Simulation summary

Formula & System & Functional & Remark & Average O–Ta ICOHP of added O bonded to 3 Ta [eV] & Average covalent bond order ICOBI between O and Ta for newly added O bonded to 3 Ta \\
\hline
O/c-TaN(100) (cubic phase) with 15.6 O atoms nm⁻² adsorbed on the originally clean surface & cell area 0.77 nm² & r2SCAN+rVV10 & a rebuilt layer, which a real surface needn't reach; from a provisional projection; r2SCAN+rVV10's magnetism here may be an artefact; the slab may be too thin; the starting surface has a lower form & -4.81 & 0.59 \\